DFT results

rev-vdW-DF2 run on Si substituting for one Al atom at a depth of 4.7 Å in Al(111) finished: Si height above the topmost atoms of the clean surface = -4.62 angstrom, Si displacement from the ideal lattice site = 0.08 angstrom, shortest Si–Al distance = 2.74 angstrom, Bader charge of the silicon atom = -1.29 e, maximum displacement of the host atoms = 0.05 angstrom
rev-vdW-DF2 run on substitutional Si at the Rh site 0.2 Å below the Al/Rh-terminated RhAl(110) surface finished: Si height above the topmost atoms of the clean surface = -0.07 angstrom, Si displacement from the ideal lattice site = 0.12 angstrom, shortest Si–Rh distance = 2.65 angstrom, shortest Si–Al distance = 2.71 angstrom, Bader charge of the silicon atom = -0.58 e, maximum displacement of the host atoms = 0.34 angstrom
rev-vdW-DF2 run on one silicon atom substituting for nickel in the uppermost plane of the nickel-terminated (100) face of delta-Ni2Si, b < a < c setting finished: Si height above the topmost atoms of the clean surface = 0.11 angstrom, Si displacement from the ideal lattice site = 0.15 angstrom, Si–Si separation to the closest silicon atom = 2.48 angstrom, shortest Si–Ni distance = 2.49 angstrom, Bader charge of the silicon atom = 0.15 e, maximum displacement of the host atoms = 0.34 angstrom
rev-vdW-DF2 run on Si in place of one Ti atom 0.2 Å below the Si/Ti-terminated Ti5Si3(0001) surface (remark: a whole plane shifted sideways, so it may depend on the slab's size) finished: Si height above the topmost atoms of the clean surface = -0.47 angstrom, Si displacement from the ideal lattice site = 0.42 angstrom, Si–Si separation to the closest silicon atom = 2.63 angstrom, shortest Si–Ti distance = 2.73 angstrom, Bader charge of the silicon atom = -0.69 e, maximum displacement of the host atoms = 0.35 angstrom
rev-vdW-DF2 run on Si_Ta in TaSi2(10-12) (Si termination, depth 4.2 Å) finished: Si height above the topmost atoms of the clean surface = -3.83 angstrom, Si displacement from the ideal lattice site = 0.77 angstrom, Si–Si separation to the closest silicon atom = 2.42 angstrom, shortest Si–Ta distance = 2.65 angstrom, Bader charge of the silicon atom = -0.12 e, maximum displacement of the host atoms = 0.34 angstrom
rev-vdW-DF2 run on Si substituting for one Al atom in the outermost atomic layer of Al-terminated RuAl(100) finished: Si height above the topmost atoms of the clean surface = -0.19 angstrom, Si displacement from the ideal lattice site = 0.19 angstrom, shortest Si–Ru distance = 2.34 angstrom, shortest Si–Al distance = 2.68 angstrom, Bader charge of the silicon atom = 0.54 e, maximum displacement of the host atoms = 0.05 angstrom
rev-vdW-DF2 run on Si substituting for one Pd atom at a depth of 3.9 Å in Pd(100) finished: Si height above the topmost atoms of the clean surface = -3.85 angstrom, Si displacement from the ideal lattice site = 0.03 angstrom, shortest Si–Pd distance = 2.66 angstrom, Bader charge of the silicon atom = 0.70 e, maximum displacement of the host atoms = 0.07 angstrom
rev-vdW-DF2 run on Si_Mo in Mo3Si(110) (Si termination, depth 4.1 Å) finished: Si height above the topmost atoms of the clean surface = -4.02 angstrom, Si displacement from the ideal lattice site = 0.11 angstrom, shortest Si–Mo distance = 2.36 angstrom, Si–Si separation to the closest silicon atom = 2.68 angstrom, Bader charge of the silicon atom = 0.06 e, maximum displacement of the host atoms = 0.11 angstrom
rev-vdW-DF2 run on Si in place of one Mo atom 2.4 Å below the Si-terminated hexagonal MoSi2(10-11) surface finished: Si height above the topmost atoms of the clean surface = -2.56 angstrom, Si displacement from the ideal lattice site = 0.45 angstrom, Si–Si separation to the closest silicon atom = 2.45 angstrom, shortest Si–Mo distance = 2.80 angstrom, Bader charge of the silicon atom = -0.06 e, maximum displacement of the host atoms = 0.48 angstrom
rev-vdW-DF2 run on substitutional Si on one Al site 2.9 Å below the Al-terminated NiAl(100) surface finished: Si height above the topmost atoms of the clean surface = -2.89 angstrom, Si displacement from the ideal lattice site = 0.03 angstrom, shortest Si–Ni distance = 2.42 angstrom, shortest Si–Al distance = 2.86 angstrom, Bader charge of the silicon atom = 0.23 e, maximum displacement of the host atoms = 0.14 angstrom
rev-vdW-DF2 run on Si substituting for one Al atom in the outermost atomic layer of Al-terminated Al3Ta(110) finished: Si height above the topmost atoms of the clean surface = -0.17 angstrom, Si displacement from the ideal lattice site = 0.17 angstrom, shortest Si–Al distance = 2.52 angstrom, shortest Si–Ta distance = 2.73 angstrom, Bader charge of the silicon atom = -1.50 e, maximum displacement of the host atoms = 0.05 angstrom
rev-vdW-DF2 run on Si_Co antisite 4.3 Å below the Co/Si-terminated CoSi(100) surface finished: Si height above the topmost atoms of the clean surface = -4.31 angstrom, Si displacement from the ideal lattice site = 0.04 angstrom, Si–Si separation to the closest silicon atom = 2.46 angstrom, shortest Si–Co distance = 2.50 angstrom, Bader charge of the silicon atom = 0.22 e, maximum displacement of the host atoms = 0.21 angstrom
rev-vdW-DF2 run on Si substituting for one Ru atom at a depth of 0.3 Å in Ru(10-11) finished: Si height above the topmost atoms of the clean surface = -0.32 angstrom, Si displacement from the ideal lattice site = 0.02 angstrom, shortest Si–Ru distance = 2.59 angstrom, Bader charge of the silicon atom = 0.26 e, maximum displacement of the host atoms = 0.07 angstrom
rev-vdW-DF2 run on Si in place of one Co atom in the top plane of the ferromagnetic Co(0001) surface finished: Si height above the topmost atoms of the clean surface = 0.06 angstrom, Si displacement from the ideal lattice site = 0.06 angstrom, shortest Si–Co distance = 2.48 angstrom, Bader charge of the silicon atom = 0.06 e, change in the slab's magnetic moment = -3.0 μB, maximum displacement of the host atoms = 0.03 angstrom
rev-vdW-DF2 run on Si in place of one Ru atom 2.2 Å below the Ru/Si-terminated CsCl-type RuSi(110) surface (remark: metastable, as a structure with a displaced host atom lies lower) finished: Si height above the topmost atoms of the clean surface = -2.00 angstrom, Si displacement from the ideal lattice site = 0.27 angstrom, shortest Si–Ru distance = 2.42 angstrom, Si–Si separation to the closest silicon atom = 2.56 angstrom, Bader charge of the silicon atom = 0.42 e, maximum displacement of the host atoms = 0.50 angstrom
rev-vdW-DF2 run on Si in place of one Ni atom 1.7 Å below the Ni/Si-terminated NiSi(111) surface, axes b < a < c (remark: metastable, as the impurity lies lower away from the site) finished: Si height above the topmost atoms of the clean surface = -1.44 angstrom, Si displacement from the ideal lattice site = 0.30 angstrom, Si–Si separation to the closest silicon atom = 2.42 angstrom, shortest Si–Ni distance = 2.52 angstrom, Bader charge of the silicon atom = 0.04 e, maximum displacement of the host atoms = 0.45 angstrom
rev-vdW-DF2 run on Si-doped Nb(110) (one substitutional Si in the topmost layer) finished: Si height above the topmost atoms of the clean surface = -0.17 angstrom, Si displacement from the ideal lattice site = 0.17 angstrom, shortest Si–Nb distance = 2.70 angstrom, Bader charge of the silicon atom = -0.94 e, maximum displacement of the host atoms = 0.10 angstrom